isolated slab with 5 metal-atom layers built from bulk non-polar Pbcn HfO$_2$ in the (111) orientation, planes indexed in a 4.9 × 5.7 × 5.2 Å lattice, strained by -1.5% along both in-plane axes, bare surfaces by PBEsol on r²SCAN+rVV10 geometries (remark: not checked against measurements; it may have no barrier to the lower form; only metastable) -> surface energy (mean of both faces, relative to the equally strained crystal) 1.43 J/m2, energy relative to the bulk monoclinic (P21/c) phase without strain 567.1 meV per cation, magnitude of the difference between its faces' vacuum levels 0.14 eV